Computed values

Compound  Method  Remark  Result
amorphous Zn36Ga33W17In14 oxide  r2SCAN with HSE06's shift  a learned potential made the glass  computed optical gap E_opt from Tauc extrapolation 3.62 eV; RI at 633 nm 1.956
melt-quenched amorphous Bi0.53W0.38Ti0.09O2.115  r2SCAN with HSE06's shift  a learned potential made the glass  computed optical gap E_opt from Tauc extrapolation 3.57 eV; RI at 633 nm 2.186
melt-quenched amorphous Hf0.4Te0.6O2  r2SCAN with HSE06's shift  a learned potential made the glass  computed optical gap E_opt from Tauc extrapolation 3.74 eV; RI at 633 nm 2.092
amorphous Ti35Zr33La32 oxide  r2SCAN with HSE06's shift  a learned potential made the glass  computed optical gap E_opt from Tauc extrapolation 4.67 eV; RI at 633 nm 2.170
amorphous Sb25Ge24Te51  r2SCAN with HSE06's shift  a learned potential made the glass; this method failed a lab check: Tauc gap, between like materials  computed optical gap E_opt from Tauc extrapolation 0.482 eV
melt-quenched amorphous Hf0.69Si0.23Al0.08O1.96  r2SCAN with HSE06's shift  a learned potential made the glass  computed optical gap E_opt from Tauc extrapolation 5.65 eV; RI at 633 nm 1.939
melt-quenched amorphous Ge0.26Sb0.12Se0.43S0.19  r2SCAN with HSE06's shift  a learned potential made the glass; this method failed a lab check: Tauc gap, between like materials  computed optical gap E_opt from Tauc extrapolation 1.63 eV
amorphous Al60Si26B14 oxynitride with 33% N  r2SCAN with HSE06's shift  a learned potential made the glass  computed optical gap E_opt from Tauc extrapolation 5.11 eV; RI at 633 nm 1.765
amorphous Si29As20Se51  r2SCAN with HSE06's shift  a learned potential made the glass; this method failed a lab check: Tauc gap, between like materials  computed optical gap E_opt from Tauc extrapolation 2.11 eV
melt-quenched amorphous In0.82Zn0.12W0.06O1.53  r2SCAN with HSE06's shift  a learned potential made the glass  computed optical gap E_opt from Tauc extrapolation 2.46 eV; RI at 633 nm 2.134
amorphous Al65Zr28Sc7 oxide  r2SCAN with HSE06's shift  a learned potential made the glass  computed optical gap E_opt from Tauc extrapolation 5.48 eV; RI at 633 nm 1.876
melt-quenched amorphous Hf0.77Al0.12Ti0.11O1.94  r2SCAN with HSE06's shift  a learned potential made the glass  computed optical gap E_opt from Tauc extrapolation 4.47 eV; RI at 633 nm 2.079
melt-quenched amorphous Ge0.28As0.21Se0.51  r2SCAN with HSE06's shift  a learned potential made the glass; this method failed a lab check: Tauc gap, between like materials  computed optical gap E_opt from Tauc extrapolation 1.35 eV
amorphous Sn51Si26Zn12Ga11 oxide  r2SCAN with HSE06's shift  a learned potential made the glass  computed optical gap E_opt from Tauc extrapolation 2.99 eV; RI at 633 nm 1.888
melt-quenched amorphous Hf0.48Zr0.28Mg0.24O1.76  r2SCAN with HSE06's shift  a learned potential made the glass  computed optical gap E_opt from Tauc extrapolation 5.35 eV; RI at 633 nm 2.058
amorphous Ta59Zr28Hf13 oxide  r2SCAN with HSE06's shift  a learned potential made the glass  computed optical gap E_opt from Tauc extrapolation 4.77 eV; RI at 633 nm 2.144
melt-quenched amorphous Si0.62P0.2Zn0.18O1.92  r2SCAN with HSE06's shift  a learned potential made the glass  computed optical gap E_opt from Tauc extrapolation 5.63 eV; RI at 633 nm 1.527
melt-quenched amorphous La0.55Al0.45O1.5  r2SCAN with HSE06's shift  a learned potential made the glass  computed optical gap E_opt from Tauc extrapolation 5.50 eV; RI at 633 nm 1.899
melt-quenched amorphous Hf0.55Lu0.34Al0.11O1.775  r2SCAN with HSE06's shift  a learned potential made the glass  computed optical gap E_opt from Tauc extrapolation 5.54 eV; RI at 633 nm 1.994
melt-quenched amorphous In0.18Ge0.3Te0.52  r2SCAN with HSE06's shift  a learned potential made the glass; this method failed a lab check: Tauc gap, between like materials  computed optical gap E_opt from Tauc extrapolation 0.475 eV
melt-quenched amorphous Ta0.45Hf0.28Sc0.21La0.06O2.09  r2SCAN with HSE06's shift  a learned potential made the glass  computed optical gap E_opt from Tauc extrapolation 4.89 eV; RI at 633 nm 2.117
melt-quenched amorphous Si0.65P0.23Al0.12O2.055  r2SCAN with HSE06's shift  a learned potential made the glass  computed optical gap E_opt from Tauc extrapolation 7.50 eV; RI at 633 nm 1.491
melt-quenched amorphous Sb0.29Te0.71  r2SCAN with HSE06's shift  a learned potential made the glass; this method failed a lab check: Tauc gap, between like materials  computed optical gap E_opt from Tauc extrapolation 0.621 eV
amorphous La69Zr31 oxide  r2SCAN with HSE06's shift  a learned potential made the glass  computed optical gap E_opt from Tauc extrapolation 5.18 eV; RI at 633 nm 2.088
melt-quenched amorphous La0.55Zr0.32Ta0.13O1.79  r2SCAN with HSE06's shift  a learned potential made the glass  computed optical gap E_opt from Tauc extrapolation 5.06 eV; RI at 633 nm 2.107
melt-quenched amorphous Al0.42B0.42Si0.16O1.58  r2SCAN with HSE06's shift  a learned potential made the glass  computed optical gap E_opt from Tauc extrapolation 6.78 eV; RI at 633 nm 1.532
amorphous Sn45Zn40W15 oxide  r2SCAN with HSE06's shift  a learned potential made the glass  computed optical gap E_opt from Tauc extrapolation 3.09 eV; RI at 633 nm 2.054
melt-quenched amorphous B0.64Al0.14Mg0.13Si0.09O1.48  r2SCAN with HSE06's shift  a learned potential made the glass  computed optical gap E_opt from Tauc extrapolation 7.10 eV; RI at 633 nm 1.519
amorphous Nb78Ta15Ti7 oxide  r2SCAN with HSE06's shift  a learned potential made the glass  computed optical gap E_opt from Tauc extrapolation 4.21 eV; RI at 633 nm 2.168
melt-quenched amorphous Ge0.44Te0.22Se0.34  r2SCAN with HSE06's shift  a learned potential made the glass; this method failed a lab check: Tauc gap, between like materials  computed optical gap E_opt from Tauc extrapolation 0.718 eV
melt-quenched amorphous Ge0.28Se0.53S0.19  r2SCAN with HSE06's shift  a learned potential made the glass; this method failed a lab check: Tauc gap, between like materials  computed optical gap E_opt from Tauc extrapolation 2.00 eV
melt-quenched amorphous Ta0.54Mg0.33Hf0.13O1.94  r2SCAN with HSE06's shift  a learned potential made the glass  computed optical gap E_opt from Tauc extrapolation 4.97 eV; RI at 633 nm 1.986